DFT results

* NH4AgAl2(NH3)F8 [#1]: r2SCAN shear modulus of elasticity 24 GPa, Young's modulus E 61 GPa